DFT results

| Crystal | Case | Theory | Remark | Result |
|---|---|---|---|---|
| the aqueous cleavage of the Si-C bond of SiF3-C6H5 (a cluster model of a low-k film, as made or after a plasma) by F⁻ | 3 further explicit waters, etchant at 1 mol/L, associative path | r²SCAN-D4/SMD//B3LYP-D4 | this method missed its lab check | free energy of intermediate 1 (adduct) at 25 °C with respect to the separated reactants -18.6 kJ/mol; ΔG of TS2 vs. separated reactants (Si–O formation, 25 °C) 2.5 kJ/mol; ΔG(IM2) relative to isolated reactants (adduct, T = 25 °C) -3.5 kJ/mol; free energy of transition state 3 relative to the isolated reactants, Si-C rupture and H transfer, 25 °C 79.6 kJ/mol; Gibbs free energy change from the separated reactants to the product complex at 25 °C -120.5 kJ/mol |
| the aqueous cleavage of the Si-Ge bond of SiF3-Ge(SiH3)3 (a cluster model of SiGe) by F⁻ | 3 further explicit waters, etchant at 1 mol/L, associative path | r²SCAN-D4/SMD//B3LYP-D4 | this method missed its lab check | free energy of intermediate 1 (adduct) at 25 °C with respect to the separated reactants -26.8 kJ/mol; ΔG of TS2 vs. separated reactants (Si–O formation, 25 °C) -11.1 kJ/mol; ΔG(IM2) relative to isolated reactants (adduct, T = 25 °C) -24.5 kJ/mol; Gibbs free energy change from the isolated reactants to transition state 3 (silicon–germanium bond scission) at 25 °C -15.1 kJ/mol; INT3 free energy at 25 °C referenced to infinitely separated reactants (after bond scission, with a new group on the reaction center) -30.4 kJ/mol; ΔG_INT4 relative to infinitely separated reactants (bond cleaved, new group on the centre), 25 °C -28.2 kJ/mol |
| Ge-O bond breaking by HF2⁻(aq) in GeO2 modeled as a Ge(OH)F2-OGe(OH)3 cluster | plus 3 explicit H2O, etchant conc. 1 M, proceeding associatively | ωB97M-V/SMD//B3LYP-D4 | this method missed its lab check | free energy of intermediate 1 (adduct) at 25 °C with respect to the separated reactants -13.0 kJ/mol; ΔG‡ of TS2 (Ge–F bond making with H transfer, 25 °C) measured from the separated reactants -3.2 kJ/mol; ΔG(IM2) relative to isolated reactants (adduct, T = 25 °C) -37.7 kJ/mol; Gibbs free energy change from the isolated reactants to transition state 3 (germanium–oxygen bond scission) at 25 °C -19.5 kJ/mol; Gibbs energy of the third reaction intermediate (adduct) minus the summed Gibbs energies of the individual reactants at 25 °C -39.3 kJ/mol |
| oxidation of the Ge–Si bond in the SiGe cluster model GeH2F-SiH3 by HO2⁻ in water | 3 additional explicit water molecules, 1 M etchant, stepwise oxidation | ωB97M-V/SMD//B3LYP-D4 | this method missed its lab check | free energy of intermediate 1 (adduct) at 25 °C with respect to the separated reactants 14.8 kJ/mol; Gibbs energy of intermediate II relative to the separated reactants, prior to bond cleavage, 25 °C -8.4 kJ/mol; Gibbs energy of the third intermediate relative to the separated reactants, with the bond broken and nothing in its place, 25 °C -9.8 kJ/mol; Gibbs energy of the fourth transition state relative to the separated reactants (Ge-O forms and O-O breaks, 25 °C) 19.9 kJ/mol; Gibbs free energy change from the separated reactants to the product complex at 25 °C -471.5 kJ/mol |
| Si–H bond oxidation in SiF3-H by aqueous ClO⁻ | 3 additional explicit water molecules, 1 M etchant, stepwise oxidation | r²SCAN-D4/SMD//B3LYP-D4 | this method missed its lab check | free energy of intermediate 1 (adduct) at 25 °C with respect to the separated reactants -26.5 kJ/mol; ΔG of TS2 vs. separated reactants (Si–O formation, 25 °C) -14.3 kJ/mol; ΔG(IM2) relative to isolated reactants (adduct, T = 25 °C) -13.8 kJ/mol; Gibbs energy of the third transition state relative to the separated reactants (H-O forms, Si-H breaks and O-Cl breaks, 25 °C) -6.4 kJ/mol; Gibbs free energy change from the separated reactants to the product complex at 25 °C -420.7 kJ/mol |
| wet-chemical oxidation of SiGeSn by aqueous peracetic acid as modeled at the Si-H bond of the Si(SiH3)(SnH3)(OH)-H cluster | 3 additional explicit water molecules, 1 M etchant, stepwise oxidation | LC-ωPBE-D3(BJ)/SMD//B3LYP-D4 | this method missed its lab check | free energy of intermediate 1 (adduct) at 25 °C with respect to the separated reactants 78.3 kJ/mol; ΔG‡ of TS2 (2 H transfers) measured from the separated reactants at 25 °C 70.7 kJ/mol; ΔG(IM2) relative to isolated reactants (adduct, T = 25 °C) 30.8 kJ/mol; Gibbs energy of the third transition state relative to the separated reactants (H-O forms, Si-H breaks, O-O breaks and 3 H transfers, 25 °C) 115.3 kJ/mol |
| In-As bond breaking by HF2⁻(aq) in InAs modeled as an In(OH)2(H2O)-AsH2 cluster | 3 additional explicit waters, etchant concentration 1 mol/L, via initial coordination of the entering group to the metal | LC-ωPBE-D3(BJ)/SMD//B3LYP-D4 | this method missed its lab check; includes the metal's uptake of water; the metal may hold too few waters | G_rel of the 1st intermediate (intact bond, new metal-bound group other than H2O, T = 25 °C, referenced to separated reactants) -22.7 kJ/mol; Gibbs free energy of TS3 (In-F bond formation) relative to the separated reactants at 25 °C 35.6 kJ/mol |